Calculated properties

According to rev-vdW-DF2//r²SCAN+rVV10, the reaction Mg (adatom) + In (top layer) → Mg (top layer) + In (adatom) (an adatom's exchange into the top layer) on unpassivated clean InP(110) surface (lateral cell area of 1.47 nm²) (remark: not checked against measurements; its electronic state is in doubt) has a forward activation energy of 0.73 eV, a barrier for the reverse reaction of 1.44 eV and an overall barrier height, largest energy difference between any state and a later, higher one of 0.81 eV.